First-principles data

Ru4Zr2HfGe2Si2 (space group #71); PET-OMAD-S (machine-learned potential); energy of formation: -0.77 eV per atom
BiSb3S3 (space group #166), -1% biaxial strain in the (0001) plane; DFT-r2SCAN; density of states within about 0.4 eV of the Fermi level: 0.085 states/eV per atom
PdRu5Ge3 (space group Amm2); DFT-PBEsol; density of states within about 0.2 eV of the Fermi level: 0.942 states/eV per atom
Rb2MnCl6 (rubidium manganese chloride) (space group #225), spins parallel; DD-r2SCANH; largest spin moment on one atom: 3.391 μB